Calculated properties

TlCrCl3 in P21/c was studied in PBEsol+DMFT at 600 K, paramagnetic, where its largest unscreened (instantaneous) local moment along one axis within DMFT equals 4.01 Bohr magnetons and its largest dynamically screened local magnetic moment along a single axis in the paramagnetic phase (DMFT) equals 4.0 Bohr magnetons. Ru3LuC in Pm-3m was studied in r2SCAN, where its magnetization M equals 0.00 μB/atom.